Calculated properties

At the DFT (PBEsol) level, wurtzite AlN alloyed with Ca and Ge at 25% and 25% of the cation sites, respectively (σ = 0, monodomain, single SQS configuration, Al24Ca12Ge12N48) (remark: not checked against measurements) shows a piezoelectric coefficient e33 of 1.42 C/m², a piezoelectric coefficient e31 of -0.55 C/m², a piezoelectric coefficient e15 of -0.31 C/m² and an e31,f piezoelectric coefficient of a substrate-clamped film of -1.16 C/m².

According to DFT-LDA, vacancy-compensated Bi-doped Pca2₁ ZrO2, Bi on 6.25% of cation sites and vacancies on 1.56% of O sites (stress-free, one Zr30Bi2O63 SQS, monodomain, 1 = long axis, 3 = polarization direction with fluorite as the nonpolar reference) (remark: not checked against measurements) has a piezoelectric coefficient e33 of -1.65 C/m², a piezoelectric coefficient e31 of -1.29 C/m², a piezoelectric coefficient e32 of -1.74 C/m², a piezoelectric coefficient e15 of -0.21 C/m² and a piezoelectric coefficient e24 of 0.74 C/m².

At the HSE06 hybrid DFT level, orthorhombic HfO2 (Pca21, No. 29) with 6.25% of its cations replaced by Y, one (001) cation plane being filled before the adjacent one is started, and 1.56% of its O sites left vacant to balance the charge (σ = 0, Hf30Y2O63 simulation cell, monodomain, direction 1 = longest axis, direction 3 = +P defined from the fluorite structure) (remark: not checked against measurements) shows a piezoelectric coefficient e33 of -1.20 C/m², a piezoelectric coefficient e31 of -1.61 C/m², a piezoelectric coefficient e32 of -1.39 C/m², a piezoelectric coefficient e15 of -0.24 C/m² and a piezoelectric coefficient e24 of 0.53 C/m².

According to HSE06 hybrid DFT, wurtzite GaN with Dy on 16.7% of the cation sites (stress-free, one quasi-random Ga40Dy8N48 cell, single domain) (remark: not checked against measurements) has a piezoelectric coefficient e33 of 1.24 C/m², a piezoelectric coefficient e31 of -0.53 C/m², a piezoelectric coefficient e15 of -0.31 C/m² and an e31,f piezoelectric coefficient of a substrate-clamped film of -1.01 C/m².

At the DFT-LDA level, gadolinium- and titanium-doped Pca2_1 ZrO2 with the two dopants on 12.5% and 6.25% of the cation sites respectively and 3.12% of the O sites vacant for charge compensation (stress-free, one Zr26Gd4Ti2O62 SQS, monodomain, 1 = long axis, 3 = polarization direction with fluorite as the nonpolar reference) (remark: not checked against measurements; the polar phase is strongly distorted) shows a piezoelectric coefficient e33 of -0.65 C/m², a piezoelectric coefficient e31 of -0.06 C/m², a piezoelectric coefficient e32 of -0.44 C/m², a piezoelectric coefficient e15 of 0.14 C/m² and a piezoelectric coefficient e24 of 0.85 C/m².

At the r2SCAN+rVV10 level, wurtzite ZnO alloyed with Li and B at 4.17% and 4.17% of the cation sites, respectively (σ = 0, monodomain, single SQS configuration, Zn44Li2B2O48) (remark: not checked against measurements) shows a piezoelectric coefficient e33 of 1.28 C/m², a piezoelectric coefficient e31 of -0.64 C/m², a piezoelectric coefficient e15 of -0.51 C/m² and an e31,f piezoelectric coefficient of a substrate-clamped film of -1.29 C/m².

At the r2SCAN meta-GGA level, polar orthorhombic Hf0.5Zr0.5O2 (space group Pca2_1) with 3.12% of the cations replaced by La and 1.56% of the anions replaced by F (stress-free, one Zr16Hf15LaO63F SQS, monodomain, 1 = long axis, 3 = polarization direction with fluorite as the nonpolar reference) (remark: not checked against measurements) shows a piezoelectric coefficient e33 of -1.45 C/m², a piezoelectric coefficient e31 of -1.98 C/m², a piezoelectric coefficient e32 of -1.65 C/m², a piezoelectric coefficient e15 of -0.32 C/m² and a piezoelectric coefficient e24 of 0.69 C/m².

According to DFT-LDA, Dy-substituted wurtzite GaN (8.33% cation-site substitution) (σ = 0, monodomain, single SQS configuration, Ga44Dy4N48) (remark: not checked against measurements) has a piezoelectric coefficient e33 of 1.11 C/m², a piezoelectric coefficient e31 of -0.52 C/m², a piezoelectric coefficient e15 of -0.32 C/m² and an e31,f piezoelectric coefficient of a substrate-clamped film of -0.89 C/m².

According to HSE06 hybrid DFT, polar orthorhombic (Pca21) Hf0.5Zr0.5O2 with Be on 3.12% of the cation sites and compensating vacancies on 1.56% of the O sites (stress-free, one quasi-random Zr16Hf15BeO63 cell, single domain, axis 1 the long one and 3 along the polarization as counted from fluorite) (remark: not checked against measurements) has a piezoelectric coefficient e33 of -1.15 C/m², a piezoelectric coefficient e31 of -1.64 C/m², a piezoelectric coefficient e32 of -1.43 C/m², a piezoelectric coefficient e15 of -0.25 C/m² and a piezoelectric coefficient e24 of 0.58 C/m².

At the r2SCAN meta-GGA level, wurtzite GaN alloyed with Be and Sn at 25% and 25% of the cation sites, respectively (σ = 0, monodomain, single SQS configuration, Ga24Be12Sn12N48) (remark: not checked against measurements) shows a piezoelectric coefficient e33 of 1.03 C/m², a piezoelectric coefficient e31 of -0.41 C/m², a piezoelectric coefficient e15 of -0.20 C/m² and an e31,f piezoelectric coefficient of a substrate-clamped film of -0.71 C/m².

At the HSE06 hybrid DFT level, wurtzite AlN alloyed with Li and Ti at 2.08% and 4.17% of the cation sites, respectively (σ = 0, monodomain, single SQS configuration, Al45Ti2LiN48) (remark: not checked against measurements) shows a piezoelectric coefficient e33 of 1.64 C/m², a piezoelectric coefficient e31 of -0.59 C/m², a piezoelectric coefficient e15 of -0.29 C/m² and an e31,f piezoelectric coefficient of a substrate-clamped film of -1.13 C/m².

At the DFT (PBEsol) level, Mg-substituted wurtzite BeO (25% cation-site substitution) (σ = 0, monodomain, single SQS configuration, Be36Mg12O48) (remark: not checked against measurements) shows a piezoelectric coefficient e33 of 1.32 C/m², a piezoelectric coefficient e31 of -0.55 C/m², a piezoelectric coefficient e15 of -0.23 C/m² and an e31,f piezoelectric coefficient of a substrate-clamped film of -1.06 C/m².

At the r2SCAN meta-GGA level, vacancy-compensated Y-doped Pca2₁ ZrO2, Y on 6.25% of cation sites and vacancies on 1.56% of O sites (film orientation (001), biaxial strain +2%, alloy model: one Zr30Y2O63 SQS, domain state: single, tensor axes: 1 = long axis, 3 = P direction from the fluorite reference) (remark: not checked against measurements) shows a piezoelectric coefficient e33 of -1.97 C/m², a piezoelectric coefficient e31 of -3.11 C/m², a piezoelectric coefficient e32 of -2.13 C/m², a piezoelectric coefficient e15 of -0.57 C/m² and a piezoelectric coefficient e24 of 0.50 C/m².

At the DFT-LDA level, Be-substituted wurtzite ZnO (8.33% cation-site substitution) ((0001) thin film under -2% biaxial strain, one quasirandom Zn44Be4O48 supercell, monodomain state) (remark: not checked against measurements) shows a piezoelectric coefficient e33 of 1.05 C/m², a piezoelectric coefficient e31 of -0.82 C/m², a piezoelectric coefficient e15 of -0.60 C/m² and an e31,f piezoelectric coefficient of a substrate-clamped film of -1.30 C/m².

At the r2SCAN meta-GGA level, Gd-substituted wurtzite GaN (8.33% cation-site substitution) ((0001) thin film under 0% biaxial strain, one quasirandom Ga44Gd4N48 supercell, monodomain state) (remark: not checked against measurements) shows a piezoelectric coefficient e33 of 0.98 C/m², a piezoelectric coefficient e31 of -0.46 C/m², a piezoelectric coefficient e15 of -0.29 C/m² and an e31,f piezoelectric coefficient of a substrate-clamped film of -0.77 C/m².

According to HSE06 hybrid DFT, orthorhombic (oIII, Pca2_1) Hf0.75Zr0.25O2 with 4.69% of its oxygen sites left vacant without charge compensation (stress-free, one Hf24Zr8O61 SQS, monodomain, 1 = long axis, 3 = polarization direction with fluorite as the nonpolar reference) (remark: not checked against measurements) has a piezoelectric coefficient e33 of -1.52 C/m², a piezoelectric coefficient e31 of -1.56 C/m², a piezoelectric coefficient e32 of -1.38 C/m², a piezoelectric coefficient e15 of -0.24 C/m² and a piezoelectric coefficient e24 of 0.55 C/m².

At the DFT-LDA level, wurtzite GaN alloyed with Zn and Ti at 25% and 25% of the cation sites, respectively (σ = 0, monodomain, single SQS configuration, Ga24Zn12Ti12N48) (remark: not checked against measurements) shows a piezoelectric coefficient e33 of 1.12 C/m², a piezoelectric coefficient e31 of -0.44 C/m², a piezoelectric coefficient e15 of -0.23 C/m² and an e31,f piezoelectric coefficient of a substrate-clamped film of -0.92 C/m².

According to r2SCAN meta-GGA, Zn-doped wurtzite GaN with 12.5% cation substitution and compensating N vacancies on 4.17% of N sites (σ = 0, monodomain, single SQS configuration, Ga42Zn6N46) (remark: not checked against measurements) has a piezoelectric coefficient e33 of 0.74 C/m², a piezoelectric coefficient e31 of -0.42 C/m², a piezoelectric coefficient e15 of -0.28 C/m² and an e31,f piezoelectric coefficient of a substrate-clamped film of -0.61 C/m².

At the DFT-LDA level, wurtzite ZnO with Mg on 16.7% of the cation sites ((0001) film at 0% biaxial strain, one quasi-random Zn40Mg8O48 cell, single domain) (remark: not checked against measurements) shows a piezoelectric coefficient e33 of 1.37 C/m², a piezoelectric coefficient e31 of -0.68 C/m², a piezoelectric coefficient e15 of -0.52 C/m² and an e31,f piezoelectric coefficient of a substrate-clamped film of -1.41 C/m².

At the r2SCAN meta-GGA level, polar orthorhombic (Pca21) Hf0.5Zr0.5O2 with Se on 3.12% of the anion sites (stress-free, one Hf16Zr16O62Se2 SQS, monodomain, 1 = long axis, 3 = polarization direction with fluorite as the nonpolar reference) (remark: not checked against measurements) shows a piezoelectric coefficient e33 of -1.52 C/m², a piezoelectric coefficient e31 of -1.60 C/m², a piezoelectric coefficient e32 of -2.02 C/m², a piezoelectric coefficient e15 of -0.30 C/m² and a piezoelectric coefficient e24 of 0.55 C/m².

According to HSE06 hybrid DFT, vacancy-compensated In-doped Pca2₁ ZrO2, In on 6.25% of cation sites and vacancies on 1.56% of O sites (stress-free, one Zr30In2O63 SQS, monodomain, 1 = long axis, 3 = polarization direction with fluorite as the nonpolar reference) (remark: not checked against measurements) has a piezoelectric coefficient e33 of -1.15 C/m², a piezoelectric coefficient e31 of -1.77 C/m², a piezoelectric coefficient e32 of -1.52 C/m², a piezoelectric coefficient e15 of -0.22 C/m² and a piezoelectric coefficient e24 of 0.62 C/m².

At the r2SCAN meta-GGA level, B-substituted wurtzite Al0.75Sc0.25N (12.5% cation-site substitution) (σ = 0, monodomain, single SQS configuration, Al30Sc12B6N48) (remark: not checked against measurements) shows a piezoelectric coefficient e33 of 2.67 C/m², a piezoelectric coefficient e31 of -0.61 C/m², a piezoelectric coefficient e15 of -0.21 C/m² and an e31,f piezoelectric coefficient of a substrate-clamped film of -2.05 C/m².

According to DFT (PBEsol), vacancy-compensated Ca-doped Pca2₁ Hf0.5Zr0.5O2, Ca on 3.12% of cation sites and vacancies on 1.56% of O sites (film orientation (001), biaxial strain 0%, alloy model: one Zr16Hf15CaO63 SQS, domain state: single, tensor axes: 1 = long axis, 3 = P direction from the fluorite reference) (remark: not checked against measurements) has a piezoelectric coefficient e33 of -1.28 C/m², a piezoelectric coefficient e31 of -1.24 C/m², a piezoelectric coefficient e32 of -1.52 C/m², a piezoelectric coefficient e15 of -0.20 C/m² and a piezoelectric coefficient e24 of 0.68 C/m².

At the DFT (PBEsol) level, Ga-substituted wurtzite Al0.75Sc0.25N (16.7% cation-site substitution) ((0001) thin film under -3% biaxial strain, one quasirandom Al28Sc12Ga8N48 supercell, monodomain state) (remark: not checked against measurements) shows a piezoelectric coefficient e33 of 1.22 C/m², a piezoelectric coefficient e31 of -0.77 C/m², a piezoelectric coefficient e15 of -0.51 C/m² and an e31,f piezoelectric coefficient of a substrate-clamped film of -1.28 C/m².